Formula, System, Functional, Result
isolated neutral In–Sn atom pair, lowest-energy electronic state found, scalar-relativistic r2SCAN, highest occupied molecular orbital energy at a separation of 0.8 Å -1.45 eV; highest occupied molecular orbital energy at a separation of 0.9 Å -1.23 eV; highest occupied molecular orbital energy at a separation of 1 Å -4.73 eV; highest occupied molecular orbital energy at a separation of 1.1 Å -6.43 eV; highest occupied molecular orbital energy at a separation of 1.2 Å -6.13 eV; highest occupied molecular orbital energy at a separation of 1.3 Å -5.75 eV
isolated neutral Li–K atom pair, lowest-energy electronic state found, scalar-relativistic r2SCAN, highest occupied molecular orbital energy at a separation of 2 Å -3.22 eV; highest occupied molecular orbital energy at a separation of 2.2 Å -3.14 eV; highest occupied molecular orbital energy at a separation of 2.4 Å -3.07 eV; highest occupied molecular orbital energy at a separation of 2.6 Å -3.00 eV; highest occupied molecular orbital energy at a separation of 2.8 Å -2.93 eV
isolated neutral Si–Ti atom pair, lowest-energy electronic state found, scalar-relativistic r2SCAN, highest occupied molecular orbital energy at a separation of 1 Å -2.74 eV; highest occupied molecular orbital energy at a separation of 1.1 Å -3.37 eV; highest occupied molecular orbital energy at a separation of 1.2 Å -3.46 eV; highest occupied molecular orbital energy at a separation of 1.3 Å -3.37 eV; highest occupied molecular orbital energy at a separation of 1.4 Å -3.10 eV; highest occupied molecular orbital energy at a separation of 1.5 Å -3.80 eV
isolated neutral Fe–Cd atom pair, lowest-energy electronic state found, scalar-relativistic r2SCAN, highest occupied molecular orbital energy at a separation of 0.3 Å -5.88 eV; highest occupied molecular orbital energy at a separation of 0.35 Å -6.00 eV; highest occupied molecular orbital energy at a separation of 0.4 Å -6.01 eV; highest occupied molecular orbital energy at a separation of 0.45 Å -5.47 eV; highest occupied molecular orbital energy at a separation of 0.5 Å -5.84 eV; highest occupied molecular orbital energy at a separation of 0.6 Å -4.66 eV
isolated neutral Zr–Cs atom pair, lowest-energy electronic state found, scalar-relativistic r2SCAN, highest occupied molecular orbital energy at a separation of 0.8 Å -2.65 eV; highest occupied molecular orbital energy at a separation of 0.9 Å -3.53 eV; highest occupied molecular orbital energy at a separation of 1 Å -3.83 eV; highest occupied molecular orbital energy at a separation of 1.1 Å -4.05 eV; highest occupied molecular orbital energy at a separation of 1.2 Å -3.71 eV; highest occupied molecular orbital energy at a separation of 1.3 Å -4.29 eV
isolated neutral P–Ge atom pair, lowest-energy electronic state found, scalar-relativistic r2SCAN, highest occupied molecular orbital energy at a separation of 1.1 Å -4.32 eV; highest occupied molecular orbital energy at a separation of 1.2 Å -4.83 eV; highest occupied molecular orbital energy at a separation of 1.3 Å -5.36 eV; highest occupied molecular orbital energy at a separation of 1.4 Å -5.84 eV; highest occupied molecular orbital energy at a separation of 1.5 Å -6.24 eV; highest occupied molecular orbital energy at a separation of 1.6 Å -6.55 eV
isolated neutral Co–Hg atom pair, lowest-energy electronic state found, scalar-relativistic r2SCAN, highest occupied molecular orbital energy at a separation of 1.4 Å -3.83 eV; highest occupied molecular orbital energy at a separation of 1.5 Å -3.69 eV; highest occupied molecular orbital energy at a separation of 1.6 Å -4.01 eV; highest occupied molecular orbital energy at a separation of 1.8 Å -4.13 eV; highest occupied molecular orbital energy at a separation of 2 Å -4.30 eV; highest occupied molecular orbital energy at a separation of 2.2 Å -4.15 eV
isolated neutral Si–W atom pair, lowest-energy electronic state found, scalar-relativistic r2SCAN, highest occupied molecular orbital energy at a separation of 2 Å -5.02 eV; highest occupied molecular orbital energy at a separation of 2.2 Å -4.82 eV
an isolated pair of neutral Br and La atoms, lowest electronic state found, scalar-relativistic r2SCAN, highest occupied molecular orbital energy at a separation of 1.3 Å -2.21 eV; highest occupied molecular orbital energy at a separation of 1.4 Å -2.69 eV; highest occupied molecular orbital energy at a separation of 1.5 Å -2.85 eV; highest occupied molecular orbital energy at a separation of 1.6 Å -2.92 eV; highest occupied molecular orbital energy at a separation of 1.8 Å -2.58 eV; highest occupied molecular orbital energy at a separation of 2 Å -2.60 eV
isolated neutral K–Tc atom pair, lowest-energy electronic state found, scalar-relativistic r2SCAN, highest occupied molecular orbital energy at a separation of 2 Å -3.38 eV; highest occupied molecular orbital energy at a separation of 2.2 Å -3.22 eV; highest occupied molecular orbital energy at a separation of 2.4 Å -3.21 eV; highest occupied molecular orbital energy at a separation of 2.6 Å -3.06 eV
isolated neutral Sr–Zr atom pair, lowest-energy electronic state found, scalar-relativistic r2SCAN, highest occupied molecular orbital energy at a separation of 2.2 Å -3.18 eV; highest occupied molecular orbital energy at a separation of 2.4 Å -3.26 eV; highest occupied molecular orbital energy at a separation of 2.6 Å -3.19 eV
an isolated pair of neutral Sc and Pb atoms, lowest electronic state found, scalar-relativistic r2SCAN, highest occupied molecular orbital energy at a separation of 2.2 Å -3.77 eV; highest occupied molecular orbital energy at a separation of 2.4 Å -4.00 eV; highest occupied molecular orbital energy at a separation of 2.6 Å -3.88 eV
an isolated pair of neutral Br and Lu atoms, lowest electronic state found, scalar-relativistic r2SCAN, highest occupied molecular orbital energy at a separation of 1.4 Å -3.87 eV; highest occupied molecular orbital energy at a separation of 1.5 Å -3.88 eV; highest occupied molecular orbital energy at a separation of 1.6 Å -3.86 eV; highest occupied molecular orbital energy at a separation of 1.8 Å -3.94 eV; highest occupied molecular orbital energy at a separation of 2 Å -4.10 eV; highest occupied molecular orbital energy at a separation of 2.2 Å -4.31 eV
isolated neutral Cr–Tl atom pair, lowest-energy electronic state found, scalar-relativistic r2SCAN, highest occupied molecular orbital energy at a separation of 1.3 Å -4.83 eV; highest occupied molecular orbital energy at a separation of 1.4 Å -4.22 eV; highest occupied molecular orbital energy at a separation of 1.5 Å -3.92 eV; highest occupied molecular orbital energy at a separation of 1.6 Å -3.93 eV; highest occupied molecular orbital energy at a separation of 1.8 Å -3.64 eV; highest occupied molecular orbital energy at a separation of 2 Å -3.41 eV
an isolated pair of neutral Co and Rh atoms, lowest electronic state found, scalar-relativistic r2SCAN, highest occupied molecular orbital energy at a separation of 0.7 Å -4.43 eV; highest occupied molecular orbital energy at a separation of 0.8 Å -4.52 eV; highest occupied molecular orbital energy at a separation of 0.9 Å -4.55 eV; highest occupied molecular orbital energy at a separation of 1 Å -4.46 eV; highest occupied molecular orbital energy at a separation of 1.1 Å -4.25 eV; highest occupied molecular orbital energy at a separation of 1.2 Å -3.97 eV
an isolated pair of neutral Co and Rb atoms, lowest electronic state found, scalar-relativistic r2SCAN, highest occupied molecular orbital energy at a separation of 0.6 Å -3.04 eV; highest occupied molecular orbital energy at a separation of 0.7 Å -2.59 eV; highest occupied molecular orbital energy at a separation of 0.8 Å -3.48 eV; highest occupied molecular orbital energy at a separation of 0.9 Å -5.07 eV; highest occupied molecular orbital energy at a separation of 1 Å -6.38 eV; highest occupied molecular orbital energy at a separation of 1.1 Å -5.64 eV
an isolated pair of neutral Mn and Kr atoms, lowest electronic state found, scalar-relativistic r2SCAN, highest occupied molecular orbital energy at a separation of 3.25 Å -4.26 eV; highest occupied molecular orbital energy at a separation of 3.5 Å -4.38 eV; highest occupied molecular orbital energy at a separation of 3.75 Å -4.46 eV
isolated neutral Na–Kr atom pair, lowest-energy electronic state found, scalar-relativistic r2SCAN, highest occupied molecular orbital energy at a separation of 1.8 Å -2.65 eV; highest occupied molecular orbital energy at a separation of 2 Å -2.63 eV; highest occupied molecular orbital energy at a separation of 2.2 Å -2.64 eV; highest occupied molecular orbital energy at a separation of 2.4 Å -2.68 eV; highest occupied molecular orbital energy at a separation of 2.6 Å -2.73 eV; highest occupied molecular orbital energy at a separation of 2.8 Å -2.79 eV
isolated neutral Fe–Te atom pair, lowest-energy electronic state found, scalar-relativistic r2SCAN, highest occupied molecular orbital energy at a separation of 0.7 Å -4.74 eV; highest occupied molecular orbital energy at a separation of 0.8 Å -5.23 eV; highest occupied molecular orbital energy at a separation of 0.9 Å -6.28 eV; highest occupied molecular orbital energy at a separation of 1 Å -5.27 eV; highest occupied molecular orbital energy at a separation of 1.1 Å -5.33 eV; highest occupied molecular orbital energy at a separation of 1.2 Å -4.81 eV
isolated neutral P–Ru atom pair, lowest-energy electronic state found, scalar-relativistic r2SCAN, highest occupied molecular orbital energy at a separation of 0.2 Å -5.36 eV; highest occupied molecular orbital energy at a separation of 0.25 Å -5.59 eV; highest occupied molecular orbital energy at a separation of 0.3 Å -5.67 eV; highest occupied molecular orbital energy at a separation of 0.35 Å -4.36 eV; highest occupied molecular orbital energy at a separation of 0.4 Å -4.90 eV; highest occupied molecular orbital energy at a separation of 0.45 Å -4.90 eV
isolated neutral Na–Xe atom pair, lowest-energy electronic state found, scalar-relativistic r2SCAN, highest occupied molecular orbital energy at a separation of 3.25 Å -2.83 eV; highest occupied molecular orbital energy at a separation of 3.5 Å -2.91 eV; highest occupied molecular orbital energy at a separation of 3.75 Å -2.97 eV
isolated neutral Cu–Bi atom pair, lowest-energy electronic state found, scalar-relativistic r2SCAN, highest occupied molecular orbital energy at a separation of 0.8 Å -7.07 eV; highest occupied molecular orbital energy at a separation of 0.9 Å -6.98 eV; highest occupied molecular orbital energy at a separation of 1 Å -5.96 eV; highest occupied molecular orbital energy at a separation of 1.1 Å -5.59 eV; highest occupied molecular orbital energy at a separation of 1.2 Å -5.21 eV; highest occupied molecular orbital energy at a separation of 1.3 Å -4.90 eV
isolated neutral Sr–Pt atom pair, lowest-energy electronic state found, scalar-relativistic r2SCAN, highest occupied molecular orbital energy at a separation of 0.35 Å -4.53 eV; highest occupied molecular orbital energy at a separation of 0.4 Å -1.91 eV; highest occupied molecular orbital energy at a separation of 0.45 Å -1.66 eV; highest occupied molecular orbital energy at a separation of 0.5 Å -2.77 eV; highest occupied molecular orbital energy at a separation of 0.6 Å -2.58 eV; highest occupied molecular orbital energy at a separation of 0.7 Å -2.26 eV
isolated neutral As–Kr atom pair, lowest-energy electronic state found, scalar-relativistic r2SCAN, highest occupied molecular orbital energy at a separation of 1.3 Å -3.22 eV; highest occupied molecular orbital energy at a separation of 1.4 Å -3.33 eV; highest occupied molecular orbital energy at a separation of 1.5 Å -3.43 eV; highest occupied molecular orbital energy at a separation of 1.6 Å -3.53 eV; highest occupied molecular orbital energy at a separation of 1.8 Å -3.71 eV; highest occupied molecular orbital energy at a separation of 2 Å -3.86 eV